First-principles data

compound & case & theory & remark & result \\
\hline
amorphous SiO$_2$ surface bearing 4.1 OH groups per nm² & reaction Ru(tmm)(CO)3 → Ru(tmm)(CO)2* + CO (Ru(tmm)(CO)3 = tricarbonyl(trimethylenemethane)ruthenium) at a full inhibitor layer of HCOOH (bound by HCOOH + OH* → CHO2* + H2O; 4.1 per nm²), 1.45 nm² of surface per supercell & ωB97M-V//r2SCAN+rVV10 & not checked against measurements; an unconfirmed saddle; one patch of a glass that a learned potential made; the slab has a lower form & TS energy relative to separated reactants 1.05 eV; activation energy from the adsorbed state 1.62 eV; ΔE$_{TS}$ = E$_{TS}$(with inhibitor) − E$_{TS}$(without inhibitor), best site on each surface 0.21 eV \\
amorphous Al$_2$O$_3$ surface bearing 7.2 OH groups per nm² & reaction MoCl5 → MoCl5* (between the inhibitors) at a full inhibitor layer of bis(dimethylamino)dimethylsilane (bound by SiMe2(NMe2)2 + H* → SiC4H12N* + C2H7N; 1.8 per nm²), 1.11 nm² of surface per supercell & HSE06-D3(BJ)//r2SCAN+rVV10 & not checked against measurements; its electronic state is in doubt; one patch of a glass that a learned potential made; the slab has a lower form; the top may be a constrained point on the way into the layer & TS energy relative to separated reactants -0.52 eV; activation energy from the adsorbed state 0.14 eV \\
clean (0001) surface of ruthenium & reaction Ru(C6H6)(chd) → C12H13Ru* + H* (by C-H scission; Ru(C6H6)(chd) = (benzene)(1,3-cyclohexadiene)ruthenium) at a full inhibitor layer of (dimethylamino)trimethylsilane (bound by SiMe3(NMe2) → SiC5H14N* + ½ H2; 1.9 per nm²), 1.57 nm² of surface per supercell & optB88-vdW//r2SCAN+rVV10 & not checked against measurements; the inhibitors move aside, over an unknown barrier & TS energy relative to separated reactants -0.13 eV; activation energy from the adsorbed state 0.64 eV; ΔE$_{TS}$ = E$_{TS}$(with inhibitor) − E$_{TS}$(without inhibitor), best site on each surface 2.32 eV; final-state energy with products adsorbed, relative to reactants at infinite separation -0.73 eV \\
clean (110) surface of tungsten & reaction Ru(PhEt)(Et-chd) → Ru(PhEt)* + Et-chd* (Ru(PhEt)(Et-chd) = (1-ethyl-1,4-cyclohexadiene)(ethylbenzene)ruthenium), 1.13 nm² of surface per supercell & RPBE//r2SCAN+rVV10 & r2SCAN+rVV10 missed its lab check on barriers; from a constrained structure, not a true saddle & TS energy relative to separated reactants -0.83 eV \\
amorphous Si$_3$N$_4$ with 4.3×10¹⁴ cm⁻² NH$_2$ and 4.3×10¹⁴ cm⁻² NH & reaction N-H* + Ru(EtCp)(dmpd) → N-Ru(EtCp)* + Hdmpd (Ru(EtCp)(dmpd) = (2,4-dimethylpentadienyl)(ethylcyclopentadienyl)ruthenium) at a full inhibitor layer of acetylacetone (enol) (bound by Hacac + NH2* → C5H7O2* + NH3; 3.4 per nm²), 1.16 nm² of surface per supercell & HSE06-D3(BJ)//r2SCAN+rVV10 & not checked against measurements; from a constrained structure, not a true saddle; its edge-sharing tetrahedra may be unusually reactive; one patch of a glass that a learned potential made; other bonds change too; the slab has a lower form & TS energy relative to separated reactants 5.76 eV; activation energy from the adsorbed state 6.51 eV; ΔE$_{TS}$ = E$_{TS}$(with inhibitor) − E$_{TS}$(without inhibitor), best site on each surface 5.52 eV \\
amorphous HfO2 with 6.7 OH per nm² & reaction Hf(NMe2)4 → HfC8H24N4(H)* (in which the surface's O-H bond parts, with what it took from the surface in brackets; Hf(NMe2)4 = tetrakis(dimethylamido)hafnium) at a full inhibitor layer of iodoethane (bound by EtI → C2H5* + I*; 1.7 per nm²), 1.19 nm² cell & rev-vdW-DF2//r2SCAN+rVV10 & not checked against measurements; from a constrained structure, not a true saddle; one patch of a glass that a learned potential made; other bonds change too & TS energy relative to separated reactants -0.90 eV; ΔE$_{TS}$ = E$_{TS}$(with inhibitor) − E$_{TS}$(without inhibitor), best site on each surface 0.98 eV \\